DFT results

[DFT (PBEsol)] Li₂MgBr₄ [Cmmm, orthorhombic]: theoretical band gap = 4.52 eV
[TM] Cd₂HgBe₂Se₅ [R3m, rhombohedral]: theoretical band gap = 0.61 eV
[HISS] Cd₄Hg₂S₃TeSe₂ [Cm, monoclinic], -2.4% (001) biaxial strain: theoretical band gap = 0.96 eV
[hybrid DFT (HSE06)] Cu2ZnGeTe4 [I-4], +1% uniaxial strain along [100]: theoretical band gap = 0.54 eV
[OFR2] In2Ga3P5 [R3m]: theoretical band gap = 0.91 eV [expt.: Ga0.6In0.4P (alloy, F-43m): band gap 1.85 eV (approximate; 30-35 nm film made by In ion implantation of GaP(111) and annealing)]
[hybrid DFT (HSE06)] HfVGa [Imma, orthorhombic]: theoretical band gap = 0.00 eV
[hybrid DFT (HSE06)] Mg₂CdBN₃ [P6₃/mmc, hexagonal], in the Mg₂ZnBN₃ lattice: theoretical band gap = 0.48 eV
[HISS+SOC] Sc₃Se₂S₂ [C2/m, monoclinic]: theoretical band gap = 0.00 eV